r2SCAN gives a Zn atom (bonded to 4 O; 3.30 Å from the defect) at an O vacancy holding one H (charge -1; as H on metal; the missing O was bonded to 2 Ga and 1 Zn; nearest metals Ga at 1.7 Å, Ga at 1.8 Å, Zn at 3.1 Å, Zn at 3.3 Å and In at 3.4 Å) in low-density amorphous InGaZnO₄ (5.24 g/cm³) (remark: not checked against measurements; a learned potential made the glass; metals trap two of the electrons, and in HSE06 such forms are almost never as stable as charge +1; without the cell's charged background, about 0.2 eV higher per unit of positive charge; with the core hole its sign may differ) an initial-state Zn 1s binding-energy shift (relative to its element's mean in the defect-free film) of -0.12 eV and an initial-state Zn 1s binding-energy shift (relative to the same atom without the defect) of -0.04 eV.